{"compound": "reaction Al(N(CH3)2)3* + ScCp2Cl* → Al(N(CH3)2)3Cl* + ScCp2* on Al/Sc-terminated Al3Sc(111)", "method": "harmonic transition-state theory on r²SCAN+rVV10//rev-vdW-DF2", "remark": "the same calculation in rev-vdW-DF2 missed its lab check on barriers", "log10 of the forward rate constant in s⁻¹ (200 °C, per site at unit coverages)": -2.9, "log10 of the forward rate constant in s⁻¹ (300 °C, per site at unit coverages)": -0.5, "log10 of the forward rate constant in s⁻¹ (400 °C, per site at unit coverages)": 1.2, "log10 of the backward rate constant in s⁻¹ (300 °C, per site at unit coverages)": 2.5}
{"compound": "alpha-quartz SiO2", "space_group": "P3221", "system": "Ge on Si's site next to P on Si's site, charge 0, spin 1/2, about C1 symmetry, nucleus: O with 1 P at 1.49 Å and 1 Ge at 2.12 Å, 2.12 Å from the atom with the most spin", "method": "DD-PBE0 on HSE06 geometries", "remark": "this charge is never the stable one", "isotropic ¹⁷O hyperfine coupling a [MHz]": -183, "axial ¹⁷O hyperfine coupling b (A∥ = a + 2b) [MHz]": -21.0, "quadrupole coupling eQVzz/h of ¹⁷O [MHz]": -5.26, "net spin on the atom (in its Voronoi cell) [electrons]": 0.148}